## 2D heterostructure MoSi2N4/MoSSe
r2SCAN+rVV10 with HSE06 band edges results
ΔE_c (MoSi2N4 relative to MoSSe): 0.019 eV

## crystalline HfMo on amorphous HfSiO4 with 7 O/nm² between them
r2SCAN results
remark: a learned potential made the glass
Φ_m,vac (separated metal slab): 3.893 eV
unrelaxed work of adhesion: 1.775 J m⁻²